Calculated properties

With r²SCAN-D4//PBE0-D3(BJ), we obtain for the gas-phase reaction CrO2(OiPr)2 → CrO2H(OiPr) + Me2CO (remark: not checked against measurements) an enthalpy of reaction at 298 K of 156.4 kJ/mol.
With ωB97M-V//PBE0-D3(BJ), we obtain for the gas-phase reaction WOCl3 → WOCl2 + Cl (remark: a ground state's spin is unsure) an enthalpy of reaction at 298 K of 358.9 kJ/mol.
With PBE0-D3(BJ)//ωB97X-D3(BJ), we obtain for the vapor-phase conversion of MoCl4 into MoH(SiH3)Cl4 via SiH4 oxidative addition (remark: the same calculation in ωB97M-V missed its lab check on transition metals' reaction enthalpies; a species has a lower, rearranged form) a ΔH_rxn at 298 K of 117.3 kJ/mol.
Calculations on gas-phase ligand exchange between MoO2Br2 and AlH3 to form MoH(O)2Br and AlH2Br with CCSD(T)//ωB97X-D3(BJ) (remark: not checked against measurements) yield a ΔH_rxn at 298 K of -25.8 kJ/mol.
Calculations on the gas-phase reaction ZrCp2Et2 → ZrCp2HEt + C2H4 with ωB97M-V//PBE0-D3(BJ) (remark: not checked against measurements) yield an enthalpy of reaction at 298 K of 99.4 kJ/mol, a reaction free energy at 298 K and 1 bar of 55 kJ/mol, a reaction free energy at 500 K and 1 bar of 25 kJ/mol and a reaction free energy at 700 K and 1 bar of -5 kJ/mol.
Calculations on the gas-phase reaction Mg(NEtMe)2 → Mg(NHMe)(NEtMe) + C2H4 with ωB97M-V//PBE0-D3(BJ) (remark: not checked against measurements) yield an enthalpy of reaction at 298 K of 85.2 kJ/mol, a reaction free energy at 298 K and 1 bar of 31 kJ/mol, a reaction free energy at 500 K and 1 bar of -6 kJ/mol and a reaction free energy at 700 K and 1 bar of -43 kJ/mol.
Calculations on gas-phase ligand exchange between WBr5 and BH3 to form WHBr4 and BH2Br with ωB97M-V//ωB97X-D3(BJ) (remark: not checked against measurements; strong spin-orbit coupling is left out) yield a ΔH_rxn at 298 K of -18.4 kJ/mol, a Gibbs free energy of reaction at 100 °C and 1 bar of -27.6 kJ/mol, a Gibbs free energy of reaction at 200 °C and 1 bar of -29.8 kJ/mol, a Gibbs free energy of reaction at 300 °C and 1 bar of -31.9 kJ/mol and a Gibbs free energy of reaction at 400 °C and 1 bar of -33.9 kJ/mol.
Calculations on the gas-phase reaction Al(acac)I2 → Al(CH3C(O)CHC(CH2)O)I + HI (acac: acetylacetonate) with ωB97M(2)//PBE0-D3(BJ) (remark: not checked against measurements) yield an enthalpy of reaction at 298 K of 277.3 kJ/mol.